DFT results

PBEsol ΔSCF on r2SCAN+rVV10 geometries run on bare (111)-oriented copper surface, Cl atom (bonded to Al, and to Cu of the surface; one of 2 alike) of intact adsorbed AlCl3, areal coverage of 1.14 per square nanometer (remark: not checked against measurements) finished: core-level Cl 2p3/2 binding-energy shift (relative to Cl bonded to Al in gaseous AlCl3, after adding the adsorbate-free surface's work function) = -2.98 eV
DFT-PBEsol run on anatase TiO2 (I41/amd), interstitial H, in the lowest form on its migration path (remark: a rival form or path lies close; not checked against measurements) finished: lowest principal value of the elastic dipole (positive if it expands the crystal) (charge +1, Fermi level at the valence band top) = 2.1 eV, middle principal value of the elastic dipole (positive if it expands the crystal) (charge +1, Fermi level at the valence band top) = 3.4 eV, highest principal value of the elastic dipole (positive if it expands the crystal) (charge +1, Fermi level at the valence band top) = 4.2 eV
r2SCAN+rVV10 with PBEsol's Born charges and ε∞ run on perovskite-type SrTiO3 in which magnesium replaces 1 of the strontium atoms in 4 formula units, stress-free, space group Pm, pseudocubic axes a ≤ b ≤ c, single domain at 0 K and fixed strain (remark: this method missed its lab check; the cell is polar, so this may be a frozen ferroelectric's response; omits the quantum motion that keeps real SrTiO3 non-polar) finished: lowest principal static permittivity = 23.2, middle principal static permittivity = 59.0, highest principal static permittivity = 106
DFT-PBEsol run on 2-atom platinum cluster on the (111) surface of silver, lowest-energy geometry found, no chemical reaction with the support (remark: the same calculation in r2SCAN+rVV10 missed its lab check) finished: binding energy per atom against isolated adatoms (positive if bound) = 0.36 eV, energy to detach one atom as an isolated adatom = 0.72 eV, energy per atom relative to the bulk metal = 1.81 eV